With SevenNet-0 (machine-learned potential), we obtain for a neutral oxygen monovacancy (site 1 of 4) in Mg4CdCuO6 [P2/m, #10] (24-atom simulation cell, with respect to the elemental phases) a defect formation energy of 3.31 eV.
Calculations on a neutral aluminum monovacancy in Ni6TlAlN2 [P4/mmm, #123] (40-atom simulation cell, with respect to the elemental phases) with PBEsol yield a defect formation energy of 2.02 eV.